crystal, space group, system, functional, result
TiW2Al6, C222, at 6 GPa, PBEsol+DMFT, largest screened d-shell local moment in the paramagnetic phase 0.341 μB; max. instantaneous d moment 1.675 μB; quasiparticle mass enhancement 1/Z 1.116
MnTiSb2, P-3m1, -, PBEsol+DMFT, largest screened d-shell local moment in the paramagnetic phase 3.496 μB; max. instantaneous d moment 3.648 μB
MoCoFe2, No. 123, -, PBEsol+DMFT, largest screened d-shell local moment in the paramagnetic phase 0.520 μB; max. instantaneous d moment 1.865 μB; quasiparticle mass enhancement 1/Z 1.667
Nb5Te2, No. 139, (001) plane strained biaxially by -2%, PBEsol+DMFT, largest screened d-shell local moment in the paramagnetic phase 0.114 μB; max. instantaneous d moment 1.748 μB; quasiparticle mass enhancement 1/Z 1.103
post-perovskite Fe2O3, Cmcm, +1.2% biaxial strain in the (010) plane, PBEsol+DMFT, largest screened d-shell local moment in the paramagnetic phase 4.750 μB; max. instantaneous d moment 4.773 μB
Fe4Co8Al3Si, Pm-3m, -, PBEsol+DMFT, largest screened d-shell local moment in the paramagnetic phase 2.569 μB; max. instantaneous d moment 2.777 μB
MoIrSi, No. 189, -, PBEsol+DMFT, largest screened d-shell local moment in the paramagnetic phase 0.416 μB; max. instantaneous d moment 1.827 μB; quasiparticle mass enhancement 1/Z 1.357
K2CaMn2Te4, No. 8, -, PBEsol+DMFT, largest screened d-shell local moment in the paramagnetic phase 4.783 μB; max. instantaneous d moment 4.806 μB
Au6Ni5, No. 71, -, PBEsol+DMFT, largest screened d-shell local moment in the paramagnetic phase 0.512 μB; max. instantaneous d moment 1.020 μB; quasiparticle mass enhancement 1/Z 2.791
V3N, No. 187, -, PBEsol+DMFT, largest screened d-shell local moment in the paramagnetic phase 0.381 μB; max. instantaneous d moment 1.977 μB; quasiparticle mass enhancement 1/Z 1.368
TiS2O6, No. 164, -, PBEsol+DMFT, largest screened d-shell local moment in the paramagnetic phase 0.000 μB; max. instantaneous d moment 1.190 μB
Mo3Ir2Cu3, No. 155, -, PBEsol+DMFT, largest screened d-shell local moment in the paramagnetic phase 0.119 μB; max. instantaneous d moment 1.774 μB; quasiparticle mass enhancement 1/Z 1.087
VPt3Se6Te2, No. 156, "+2% strain along the [11-20] axis, no transverse cell relaxation", PBEsol+DMFT, largest screened d-shell local moment in the paramagnetic phase 2.094 μB; max. instantaneous d moment 2.499 μB
Fe2CoGe, F-43m, -, PBEsol+DMFT, largest screened d-shell local moment in the paramagnetic phase 2.458 μB; max. instantaneous d moment 2.683 μB
MnCo, No. 221, -, PBEsol+DMFT, largest screened d-shell local moment in the paramagnetic phase 3.136 μB; max. instantaneous d moment 3.390 μB
CoAg, No. 166, -, PBEsol+DMFT, largest screened d-shell local moment in the paramagnetic phase 1.473 μB; max. instantaneous d moment 1.813 μB; quasiparticle mass enhancement 1/Z 5.691
HfZrV2C2N2, C2/m, -, PBEsol+DMFT, largest screened d-shell local moment in the paramagnetic phase 1.667 μB; max. instantaneous d moment 2.275 μB; quasiparticle mass enhancement 1/Z 2.185
BaRh2Sn, No. 166, -, PBEsol+DMFT, largest screened d-shell local moment in the paramagnetic phase 0.085 μB; max. instantaneous d moment 1.105 μB; quasiparticle mass enhancement 1/Z 1.161
NbCo4Al3, No. 139, -, PBEsol+DMFT, largest screened d-shell local moment in the paramagnetic phase 0.345 μB; max. instantaneous d moment 1.701 μB; quasiparticle mass enhancement 1/Z 1.668
Sr2CuO3, No. 71, (100) plane strained biaxially by +1.5%, PBEsol+DMFT, largest screened d-shell local moment in the paramagnetic phase 0.145 μB; max. instantaneous d moment 0.758 μB; quasiparticle mass enhancement 1/Z 1.617
Sn3Ni2, P-3m1, -, PBEsol+DMFT, largest screened d-shell local moment in the paramagnetic phase 0.044 μB; max. instantaneous d moment 0.947 μB; quasiparticle mass enhancement 1/Z 1.175
ScRuZn5, No. 123, -, PBEsol+DMFT, largest screened d-shell local moment in the paramagnetic phase 0.095 μB; max. instantaneous d moment 1.302 μB; quasiparticle mass enhancement 1/Z 1.060
Ni9AuSn2, No. 123, -, PBEsol+DMFT, largest screened d-shell local moment in the paramagnetic phase 0.283 μB; max. instantaneous d moment 1.020 μB; quasiparticle mass enhancement 1/Z 1.827
Y3Rh2ZnIn3, No. 189, -, PBEsol+DMFT, largest screened d-shell local moment in the paramagnetic phase 0.000 μB; max. instantaneous d moment 1.172 μB; quasiparticle mass enhancement 1/Z 1.026